lithium selenoindate (LiInSe2) (space group #140); PBEsol; reciprocal of the direction-averaged inverse hole effective mass 0.544 m_0
GeSi2N4 (space group #11), +3% [010]/[100] shear strain; PBE+D3(BJ); reciprocal of the direction-averaged inverse hole effective mass 1.099 m_0
ZnSnCs2Br6 (space group #87); PBE (remark: doubtful); reciprocal of the direction-averaged inverse hole effective mass 0.592 m_0
Zn2CdCaO4 (space group #38), biaxially strained by +3% in the (010) plane; r2SCAN; reciprocal of the direction-averaged inverse hole effective mass 0.709 m_0
Sn3SiO8 (space group P2); PBE (remark: doubtful); reciprocal of the direction-averaged inverse hole effective mass 2.256 m_0
Bi2STe2 (space group #160); PBE+D3(BJ); reciprocal of the direction-averaged inverse hole effective mass 0.157 m_0
Ca3Ti2SnO9 (space group Amm2); PBE; reciprocal of the direction-averaged inverse hole effective mass 2.551 m_0
Ge2Y2Te5 (space group #164); rVV10; reciprocal of the direction-averaged inverse hole effective mass 1.222 m_0